DFT results

| Compound | System | Theory | Remark | Quadrupole coupling C_Q of ¹¹⁵In [MHz] | Field-gradient asymmetry η |
|---|---|---|---|---|---|
| InGaZnO4 (amorphous) | In atom (bonded to 5 O; 3.35 Å from the defect) at interstitial H (charge -1; as a hydroxyl; nearest metals Ga at 2.4 Å, Zn at 2.7 Å, In at 2.7 Å, Ga at 2.9 Å and Ga at 3.0 Å) | r2SCAN meta-GGA | such values missed their lab check, which had only other elements; a learned potential made the glass; metals trap two of the electrons, and in HSE06 such forms are almost never as stable as charge +1; includes a lasting rearrangement of the glass | 236 | 0.23 |